[PBEsol] cubic K2AgInCl6 in Fm-3m (remark: without LO-TO splitting): highest Γ-point phonon frequency = 294 cm^-1
[PBE] GaIn3O6 in Cm: cell volume per atom = 13.3 Å³ per atom
[LDA] AlB2As3 in Amm2 (remark: doubtful: it includes the strain energy of another functional's geometry): E_f = 0.47 eV/atom
[r2SCAN] orthorhombic MnFeSiO4 in P2_12_12_1: theoretical gap between occupied and unoccupied bands at the sampled k-points (may overestimate the band gap, reported as 0 below 0.1 eV) = 1.01 eV
[vdW-DF2] trigonal ordered Mg0.5Cd0.5Se in P3m1: theoretical VBM–CBM gap = 1.03 eV
[LDA] R8 Ge, at 2.5 gigapascals: mean density of states in a window of roughly ±0.2 eV centred on E_F = 0.105 states/eV per atom
[CHGNet 0.3.0 (machine-learned potential)] orthorhombic ZrSi3O8 in Fmm2, (100) in-plane biaxial strain of +3%: cell volume per atom = 21.5 Å³ per atom
[r2SCAN+rVV10] 1T-TiTe2 in P-3m1: mean density of states in a window of roughly ±0.2 eV centred on E_F = 0.398 states/eV per atom, average band velocity magnitude at E_F = 4.016 10⁵ m/s
[rigid-ion Morse (force field)] tetragonal Sr2ZrSnO6 in P4/mmm: total-energy difference E − E_Amm2 = 0.00 meV/atom
[SCAN] wurtzite BP, (0001) in-plane biaxial strain of +1%: theoretical VBM–CBM gap = 1.35 eV [measured: unstrained BP (F-43m): band gap = 2.1 eV (indirect)]
[PBEsol] orthorhombic Ba2ZrTiO6 in Pmm2: E_f = -3.30 eV/atom
[PBE] orthorhombic V5Ga2As in Pbam: net spin moment = 0.00 μB/atom